DFT results

compound	space group	system	theory	result
beta-CoGa	-	-	LAK	computed bandgap energy 0.00 eV
rhombohedral MgHgSe2	R3m	-1% (10-10) biaxial strain	PET-OMat-S (machine-learned potential)	strain-induced change in total energy 1.081 meV per atom; mean biaxial stress (tension positive) -0.615 GPa
rhombohedral NaH6SeO6F	R3	-	LDA	computed bandgap energy 2.89 eV
Mg2ZnO3	I4/mmm	+3% shear strain between [001] and [110]	MACE-MPA-0 (machine-learned potential)	strain-induced change in total energy 3.149 meV per atom; τ 3.416 GPa